According to DFT-r2SCAN, Rb3ReF8 (P63mc) has a mean Re spin moment together with the spin it induces in its surroundings of 2 Bohr magnetons. According to DFT-r2SCAN, dicalcium magnesium disilicate (Ca<sub>2</sub>MgSi<sub>2</sub>O<sub>7</sub>) (P2<sub>1</sub>/c) has a mean Bader basin volume V<sub>Bader</sub> of Ca of 12.2 Å^3, a mean Bader basin volume V<sub>Bader</sub> of Mg of 4.9 Å^3, a mean Bader basin volume V<sub>Bader</sub> of Si of 2.8 Å^3 and a mean Bader basin volume V<sub>Bader</sub> of O of 16.1 Å^3. At the r²SCAN+rVV10 level, Bi<sub>2</sub>CdF<sub>12</sub> (P-1) shows a conduction-band effective mass of 0.83 m0. According to r²SCAN+U, Li<sub>2</sub>GaMoF<sub>8</sub> (Cmmm) has a formation enthalpy of -2.96 eV per atom.